DFT results

1. monoclinic ordered Hg$_{0.5}$Zn$_{0.25}$Cd$_{0.25}$S (No. 8), superlattice period 1 + 1: DFT (PBEsol) hole mass (harmonic mean over directions) 0.131 m_e
2. tetragonal B$_2$AsP (No. 115), superlattice period 4 + 4: DFT-LDA hole mass (harmonic mean over directions) 0.277 m_e, median energy of the optical transitions 5.834 eV
3. monoclinic ordered Si$_{0.5}$Ge$_{0.5}$O$_2$ (No. 4), superlattice period 2 + 2: r2SCAN meta-GGA hole mass (harmonic mean over directions) 2.703 m_e
4. Al2Te3 (I41md): SOGGA hole mass (harmonic mean over directions) 0.352 m_e, median energy of the optical transitions 4.394 eV
5. tetragonal Na$_2$K$_2$PoTe (No. 129), superlattice period 2 + 2: r2SCAN meta-GGA hole mass (harmonic mean over directions) 0.754 m_e, median energy of the optical transitions 5.019 eV
6. monoclinic LiSeAsS (No. 6): DFT (PBEsol) hole mass (harmonic mean over directions) 0.280 m_e, shear modulus (Hill average) 23.23 GPa, Young's modulus (Hill average) 57.64 GPa, Poisson's ratio (Hill average) 0.241, longitudinal speed of sound in a polycrystal 4.093 km/s, transverse speed of sound in a polycrystal 2.392 km/s
7. monoclinic ordered Mg$_{0.75}$Zn$_{0.25}$Se$_{0.25}$S$_{0.25}$Te$_{0.5}$ (No. 6), superlattice period 2 + 2: HSE06 hybrid DFT hole mass (harmonic mean over directions) 0.505 m_e
8. monoclinic SnPb$_3$Se$_2$Te$_2$ (No. 8): r2SCAN meta-GGA (remark: doubtful) hole mass (harmonic mean over directions) 0.158 m_e
9. Ga2TeS (P63mc): rev-vdW-DF2 hole mass (harmonic mean over directions) 0.382 m_e
10. Pb2HfZrO6 (Amm2), 1 + 1 superlattice: vdW-DF-C09 hole mass (harmonic mean over directions) 0.583 m_e
11. orthorhombic NiTlCsSe$_2$ (No. 44): r2SCAN meta-GGA (remark: doubtful) hole mass (harmonic mean over directions) 1.656 m_e
12. Al4Se3STe2 (Cm): r2SCAN meta-GGA hole mass (harmonic mean over directions) 1.602 m_e